DFT results

Sn-doped t-ZrO₂ (P42/nmc, 6.25% Sn on cation sites) (ε_xx = ε_yy = 0% referred to the polar phase's (001) plane, this phase's own lowest-energy orientation, one SQS realization, Zr₃₀Sn₂O₆₄) was studied in DFT-LDA (remark: the same calculation in r2SCAN+rVV10 missed its lab check), where its mean static relative permittivity at constant strain equals 47.4, its static relative permittivity perpendicular to the film plane, strain held fixed, 4-fold axis lying in the plane equals 62.1, its smallest principal value of ε_r^S (static) equals 20.6, its median principal value of the static relative permittivity tensor, constant strain equals 56.0 and its highest principal component of the static clamped-strain permittivity equals 65.6.